Relaxed structures from a DFT study of Si(OEt)4 adsorbed on Si(111), with one Cl on each top Si atom

They can include metastable forms and reference structures, such as a clean host or a free molecule. Learned potentials proposed many of the starting structures, and made any amorphous part.

A slab (C8Cl9H29O4Si55), relaxed in r2SCAN+rVV10 with the first 27 atoms held:
105
Lattice="11.531 0 0 -5.7655 9.9862 0 0 0 35" pbc="T T F"
H 1.921 1.11 5
H 5.765 1.11 5
H 9.609 1.11 5
H 0 4.439 5
H 3.843 4.439 5
H 7.687 4.439 5
H -1.922 7.767 5
H 1.921 7.767 5
H 5.765 7.767 5
Si 1.922 1.11 6.495
Si 5.766 1.11 6.495
Si 9.609 1.11 6.495
Si 0 4.438 6.495
Si 3.844 4.438 6.495
Si 7.687 4.438 6.495
Si -1.922 7.767 6.495
Si 1.922 7.767 6.495
Si 5.766 7.767 6.495
Si 0 0 7.28
Si 3.844 0 7.28
Si 7.687 0 7.28
Si -1.922 3.329 7.28
Si 1.922 3.329 7.28
Si 5.766 3.329 7.28
Si -3.844 6.657 7.28
Si 0 6.657 7.28
Si 3.844 6.657 7.28
Si 3.843 0 9.63
Si 7.688 -0.001 9.628
Si -1.921 3.329 9.628
Si 1.923 3.329 9.628
Si 5.766 3.33 9.629
Si -3.844 6.659 9.629
Si 0.001 6.658 9.628
Si 3.844 6.657 9.628
Si -5.764 9.985 9.629
Si 0.002 2.218 10.413
Si 3.845 2.219 10.418
Si 7.688 2.218 10.413
Si -1.921 5.549 10.411
Si 1.923 5.547 10.414
Si 5.767 5.549 10.417
Si -3.843 8.876 10.421
Si 0.001 8.877 10.415
Si 3.845 8.876 10.415
Si 0.004 2.218 12.768
Si 3.844 2.221 12.774
Si 7.688 2.218 12.768
Si -1.921 5.549 12.765
Si 1.926 5.546 12.768
Si 5.764 5.549 12.773
Si -3.844 8.875 12.78
Si 0.002 8.877 12.769
Si 3.846 8.874 12.769
Si 1.925 1.11 13.546
Si 5.766 1.109 13.539
Si 9.613 1.109 13.533
Si 0 4.439 13.532
Si 3.846 4.439 13.549
Si 7.689 4.437 13.532
Si -1.917 7.766 13.541
Si 1.924 7.765 13.538
Si 5.765 7.766 13.554
Cl 1.924 1.116 15.609
Cl 5.768 1.107 15.602
Cl 9.624 1.112 15.597
Cl -0.016 4.442 15.595
Cl 7.699 4.433 15.597
Cl 3.843 4.472 15.607
Cl 1.936 7.748 15.599
Cl -1.902 7.758 15.605
Cl 5.743 7.769 15.616
H 5.937 5.506 17.661
H 3.52 8.935 17.707
H 0.494 6.547 17.849
H 7.759 0.929 17.937
H 1.778 4.393 17.865
H -3.769 7.215 17.869
H 1.144 9.404 18.293
H -3.211 5.619 18.389
O 3.056 5.874 18.393
C 7.703 0.087 18.631
C 6.206 5.944 18.628
C 7.634 6.436 18.621
C 1.879 5.115 18.679
C 3.261 9.347 18.689
C 0.646 5.989 18.774
H -0.239 5.371 18.949
O 5.336 7.049 18.891
H 9.834 0.041 18.979
H 6.068 5.171 19.394
Si 3.827 6.827 19.46
H 7.436 0.467 19.618
H 2.027 4.558 19.61
H 0.734 6.701 19.597
H -3.628 6.849 19.595
O 3.183 8.303 19.662
O 3.749 6.068 20.894
H 5.992 7.486 21.57
C 4.078 6.669 22.147
H 6.068 5.845 22.231
H 3.584 7.643 22.224
C 5.576 6.814 22.323
H 3.663 6.017 22.919
H 5.802 7.223 23.31

A slab (C8Cl9H29O4Si55), relaxed in r2SCAN+rVV10 with the first 27 atoms held:
105
Lattice="11.531 0 0 -5.7655 9.9862 0 0 0 35" pbc="T T F"
H 1.921 1.11 5
H 5.765 1.11 5
H 9.609 1.11 5
H 0 4.439 5
H 3.843 4.439 5
H 7.687 4.439 5
H -1.922 7.767 5
H 1.921 7.767 5
H 5.765 7.767 5
Si 1.922 1.11 6.495
Si 5.766 1.11 6.495
Si 9.609 1.11 6.495
Si 0 4.438 6.495
Si 3.844 4.438 6.495
Si 7.687 4.438 6.495
Si -1.922 7.767 6.495
Si 1.922 7.767 6.495
Si 5.766 7.767 6.495
Si 0 0 7.28
Si 3.844 0 7.28
Si 7.687 0 7.28
Si -1.922 3.329 7.28
Si 1.922 3.329 7.28
Si 5.766 3.329 7.28
Si -3.844 6.657 7.28
Si 0 6.657 7.28
Si 3.844 6.657 7.28
Si 0.002 0 9.629
Si 3.842 -0.001 9.629
Si 7.687 -0.001 9.628
Si -1.92 3.33 9.628
Si 1.922 3.329 9.628
Si 5.764 3.328 9.628
Si -3.844 6.657 9.63
Si -0.001 6.655 9.628
Si 3.844 6.656 9.628
Si 0.002 2.219 10.415
Si 3.843 2.218 10.417
Si 7.689 2.22 10.409
Si -1.922 5.548 10.419
Si 1.923 5.547 10.414
Si 5.766 5.546 10.417
Si -3.843 8.875 10.42
Si 0 8.874 10.411
Si 3.846 8.875 10.411
Si 0.001 2.22 12.77
Si 3.84 2.217 12.773
Si 7.688 2.221 12.762
Si -1.922 5.547 12.777
Si 1.92 5.545 12.769
Si 5.763 5.544 12.773
Si -3.844 8.877 12.778
Si -0.001 8.873 12.765
Si 3.845 8.874 12.764
Si 5.769 1.107 13.524
Si 9.609 1.108 13.528
Si 0.001 4.437 13.548
Si 3.841 4.436 13.545
Si 7.687 4.436 13.543
Si -1.921 7.766 13.546
Si 1.924 7.766 13.532
Si 5.764 7.763 13.541
Si 1.919 1.109 13.551
Cl 1.912 1.12 15.614
Cl 5.789 1.098 15.587
Cl 9.606 1.101 15.592
Cl 0.035 4.431 15.605
Cl 3.822 4.431 15.605
Cl 7.686 4.43 15.606
Cl -1.912 7.772 15.61
Cl 1.934 7.778 15.595
Cl 5.753 7.754 15.605
H 3.846 2.122 17.558
H -0.226 2.219 17.706
H 0.94 6.328 17.918
H 3.453 6.337 17.879
H -5.531 9.751 17.859
H 5.351 2.724 18.258
H 5.237 0.23 18.41
O 1.577 4.464 18.39
H 10.152 0.139 18.48
C 4.409 2.218 18.491
C 11.221 0.279 18.652
C 0.037 1.749 18.659
C 1.521 5.854 18.714
C 2.9 6.473 18.81
O 1.445 1.892 18.871
H 2.817 7.545 19.008
C 4.659 0.854 19.096
H 3.71 0.355 19.299
O 3.704 3.054 19.413
Si 2.098 3.292 19.386
H -0.513 2.271 19.452
H 3.474 6.019 19.621
H 5.716 9.804 19.606
H 0.977 5.983 19.655
H 5.215 0.947 20.031
O 1.641 3.731 20.882
H 2.434 2.035 21.792
H 4.072 3.895 22.04
C 2.1 3.047 22.051
H 1.241 2.951 22.721
C 3.218 3.819 22.713
H 2.883 4.825 22.97
H 3.538 3.317 23.628

A slab (C8Cl9H29O4Si55), relaxed in r2SCAN+rVV10 with the first 27 atoms held:
105
Lattice="11.531 0 0 -5.7655 9.9862 0 0 0 35" pbc="T T F"
H 1.921 1.11 5
H 5.765 1.11 5
H 9.609 1.11 5
H 0 4.439 5
H 3.843 4.439 5
H 7.687 4.439 5
H -1.922 7.767 5
H 1.921 7.767 5
H 5.765 7.767 5
Si 1.922 1.11 6.495
Si 5.766 1.11 6.495
Si 9.609 1.11 6.495
Si 0 4.438 6.495
Si 3.844 4.438 6.495
Si 7.687 4.438 6.495
Si -1.922 7.767 6.495
Si 1.922 7.767 6.495
Si 5.766 7.767 6.495
Si 0 0 7.28
Si 3.844 0 7.28
Si 7.687 0 7.28
Si -1.922 3.329 7.28
Si 1.922 3.329 7.28
Si 5.766 3.329 7.28
Si -3.844 6.657 7.28
Si 0 6.657 7.28
Si 3.844 6.657 7.28
Si 0 -0.001 9.629
Si -1.921 3.328 9.629
Si 1.921 3.329 9.628
Si 5.766 3.328 9.629
Si -3.844 6.658 9.628
Si 0.001 6.656 9.628
Si 3.846 6.658 9.628
Si -1.921 9.983 9.628
Si 1.922 9.984 9.629
Si 0 2.218 10.417
Si 3.843 2.217 10.41
Si 7.689 2.217 10.415
Si -1.922 5.548 10.413
Si 1.925 5.548 10.413
Si 5.768 5.546 10.415
Si -3.843 8.876 10.417
Si 0.002 8.874 10.417
Si 3.845 8.876 10.418
Si -0.001 2.219 12.773
Si 3.842 2.215 12.763
Si 7.689 2.216 12.77
Si -1.922 5.548 12.768
Si 5.768 5.546 12.771
Si 1.923 5.55 12.767
Si -3.841 8.875 12.774
Si 0.004 8.871 12.773
Si 3.842 8.874 12.774
Si 1.922 1.109 13.542
Si 5.764 1.106 13.531
Si 9.61 1.107 13.545
Si 0.002 4.441 13.534
Si 3.844 4.433 13.529
Si 7.69 4.434 13.54
Si -1.919 7.765 13.545
Si 5.767 7.765 13.539
Si 1.925 7.764 13.554
Cl 1.924 1.117 15.606
Cl 5.761 1.108 15.594
Cl 9.611 1.103 15.609
Cl 3.852 4.414 15.592
Cl 7.696 4.426 15.604
Cl 0.012 4.476 15.592
Cl -1.915 7.758 15.608
Cl 1.928 7.761 15.613
Cl 5.769 7.766 15.603
H 3.742 6.424 17.594
H 1.875 3.52 17.674
H 0.144 8.824 17.716
H 6.088 5.61 17.854
H 7.406 0.809 18.13
H -0.421 4.273 18.372
H 4.943 4.47 18.577
O 0.871 5.825 18.59
C 4.269 6.515 18.55
H 4.685 7.527 18.597
H 5.758 1.119 18.701
C 1.561 3.493 18.719
C 5.36 5.476 18.656
C 0.561 9.03 18.708
C 6.652 0.512 18.86
H 1.203 2.485 18.943
O 1.76 8.268 18.869
C 0.465 4.507 18.969
H 2.43 3.698 19.346
Si 1.788 6.783 19.53
H -0.183 8.721 19.453
H 5.875 5.561 19.614
O 3.351 6.348 19.634
H 7.037 0.72 19.858
H 0.165 4.505 20.022
O 1.168 6.694 21.03
H 2.596 8.994 21.498
H 2.836 6.631 22.249
C 1.848 7.101 22.217
H 0.991 9.077 22.242
C 1.974 8.608 22.307
H 1.261 6.714 23.053
H 2.43 8.893 23.257

The free adsorbate (C8H20O4Si), relaxed in r2SCAN+rVV10:
33
C8H20O4Si
Si -0.077 -0.306 -0.012
C 3.691 -0.431 -1.21
C 2.377 -1.055 -0.803
O 1.435 -0.016 -0.532
H 4.077 0.203 -0.411
H 3.56 0.183 -2.102
H 4.428 -1.205 -1.426
H 2.506 -1.673 0.093
H 1.987 -1.697 -1.599
C -3.165 -1.118 -1.171
C -1.988 -2.017 -0.855
O -0.746 -1.346 -1.065
H -4.103 -1.664 -1.049
H -3.182 -0.253 -0.506
H -3.107 -0.761 -2.201
H -2.04 -2.375 0.179
H -1.983 -2.889 -1.512
C 1.593 -0.281 2.967
C 0.106 -0.315 2.683
O -0.174 -0.991 1.457
H 1.999 -1.293 2.999
H 2.121 0.279 2.193
H 1.785 0.198 3.929
H -0.422 -0.864 3.467
H -0.306 0.698 2.646
C -1.726 3.238 -0.604
C -0.868 2.061 -1
O -0.82 1.136 0.088
H -1.313 3.732 0.276
H -1.774 3.964 -1.418
H -2.74 2.912 -0.37
H -1.282 1.563 -1.885
H 0.15 2.383 -1.244
